Simulation summary

When vacancy-mediated Cr diffusion in hexagonal vanadium aluminum carbide (V2AlC) in P63/mmc (substitutional on the Al site, paired with V_Al) is calculated with RPBE on r2SCAN geometries (remark: the same calculation in r2SCAN missed its lab check), the extrinsic diffusion activation energy (fixed vacancy concentration) is 0.99 eV.
When vacancy-mediated vanadium diffusion in hexagonal zirconium diboride (ZrB2) in P6/mmm (substitutional on the Zr site, paired with V_Zr) is calculated with optB86b-vdW on r2SCAN geometries (remark: the same calculation in r2SCAN missed its lab check; may not be converged with the cell's size), the extrinsic diffusion activation energy (fixed vacancy concentration) is 5.20 eV.
When vacancy-mediated Bi diffusion in hexagonal tantalum nitride (TaN) in P-62m (substitutional on the Ta site, paired with V_Ta) is calculated with RPBE on r2SCAN geometries (remark: the same calculation in r2SCAN missed its lab check; may not be converged with the cell's size), the extrinsic diffusion activation energy (fixed vacancy concentration) is 4.54 eV.
When Au migration by the vacancy mechanism in HfC in Fm-3m (on Hf's site, paired with a vacancy of Hf) is calculated with RPBE on r2SCAN geometries (remark: the same calculation in r2SCAN missed its lab check; an upper bound; a lower path may be missing), the extrinsic diffusion activation energy (fixed vacancy concentration) is 1.49 eV.